Crystal  Space group  System  Theory  Remark  Result
P2TeSe6  R3  -  r2SCAN with spin–orbit coupling  The undoped crystal's own electrons and holes change the coefficient by 10 μV/K or more up to 10¹⁸ per cm³ at 900 K, and the second set's often at heavier doping and lower temperature too. Those values hang on the gap, and on giving electrons and holes the same relaxation time. r2SCAN usually makes a gap too narrow. HSE06 gives these bands a gap of 1.58 eV  Seebeck coefficient along c at zero doping and T = 600 K 44 uV/K
Sc2Pt2Sn  P4/mbm  -  DFT-r2SCAN  -  Vzz at the Pt nucleus 26.4 ×10²¹ V/m²; asymmetry parameter η of the Pt EFG tensor 0.57
Ca4SiN4  P21/c  interstitial calcium (Ca_i), growth conditions most conducive to defect formation  r2SCAN with HSE06 band edges  further charges may be stable  charge-state +2 formation energy (EF at the VB maximum) -0.44 eV
Ba2OsO5(OH)  Cm  -  DFT-r2SCAN  -  Vzz at the Os nucleus 22.4 ×10²¹ V/m²; asymmetry parameter η of the Os EFG tensor 0.82
KAu(IO3)4  C2  potassium antisite on the gold site (K_Au)  r2SCAN with HSE06 band edges  -  trap level Et − Ev (0/−2) 1.85 eV; trap depth Ec − Et (0/−2) 1.89 eV
Ti3Mn3Ge2Si  P-62m  -  r2SCAN with spin–orbit coupling  -  titanium orbital moment m_orb for S ∥ c -0.013 μB; manganese orbital moment m_orb for S ∥ c 0.010 μB; silicon orbital moment m_orb for S ∥ c 0.000 μB; Ti orbital moment for magnetization along the a axis -0.013 μB; Mn orbital moment for magnetization along the a axis 0.010 μB; Si orbital moment for magnetization along the a axis -0.003 μB
TiSn2O4  P42/mbc  niobium atom occupying a titanium lattice site (Nb_Ti), growth conditions most conducive to defect formation  r2SCAN with HSE06 band edges  -  energy of defect formation with the Fermi level at the gap centre 0.18 eV
Sr3CuRhO6  C2/c  -  r2SCAN shifted to the HSE06 gap  -  direct absorption coefficient at 589 nm 7.6 per μm